{"formula": "rocksalt magnesium monoxide", "case": "platinum dopant on a magnesium site, charge 0, spin 1, about Oh symmetry", "xc": "DD-PBE0 on HSE06 geometries", "net spin on all the Mg atoms [electrons]": 0.01, "net spin on all the O atoms [electrons]": 0.61, "net spin on all the Pt atoms [electrons]": 1.38}